Simulation summary

Task: estimate the PET-OMAD-S (machine-learned potential) result for Sn<sub>2</sub>Si<sub>3</sub>Ge<sub>5</sub> in R3m, rhombohedral.
Answer: formation energy 0.07 eV/atom

Task: estimate the SevenNet-l3i5 (machine-learned potential) result for Cd<sub>2</sub>HgZnTe<sub>2</sub>SeS in Pmm2, orthorhombic.
Answer: shear modulus (Hill average) 14.10 GPa, Young's modulus (Hill average) 37.97 GPa, highest zone-centre vibration of the computed cell 236.7 cm⁻¹, energy of mixing from Cd2HgZnSe3S and Cd2HgZnTe3S in the Pmm2 structure 10.22 meV/atom, Poisson's ratio (Hill average) 0.346 and longitudinal speed of sound in a polycrystal 3.202 km/s

Task: estimate the DD-r2SCANH result for double perovskite Ca<sub>3</sub>WO<sub>6</sub> (applied [100]–[010] shear of +0.75%).
Answer: calculated smallest direct gap 5.905 eV

Q: What does MACE-MPA-0 (machine-learned potential) give for Ba2Ir2CoRhB4 in C222?
A: The shear modulus (Hill average) is 41.27 GPa, the Young's modulus (Hill average) is 106.1 GPa, the highest zone-centre vibration of the computed cell is 648.8 cm⁻¹, the energy of mixing from BaIrRhB2 and BaIrCoB2 in the I-4m2 structure is -0.110 meV/atom, the Poisson's ratio (Hill average) is 0.285 and the longitudinal speed of sound in a polycrystal is 4.124 km/s.

Q: What does DFT-PBEsol give for Cs2Li4LaAcAs4 in C2/m (remark: doubtful)?
A: The static dielectric constant is 20.9.

Q: What does SOGGA give for Na<sub>2</sub>MoBr<sub>6</sub> in R-3, rhombohedral (ε_[11-20] = -3%, uniaxial)?
A: The density of states within about 0.2 eV of the Fermi level is 0.607 states/eV per atom, the spin polarisation near the Fermi level is 100 % and the largest spin moment on one atom is 1.692 μB.

Q: What does SCAN give for Mg<sub>2</sub>ZnTe<sub>3</sub> in P-3m1, trigonal?
A: The calculated band gap is 0.00 eV.

Q: What does DFT-PBEsol give for Cd2ZnSeTe2 in Imm2 (remark: without LO-TO splitting)?
A: The highest zone-center phonon is 183 cm-1.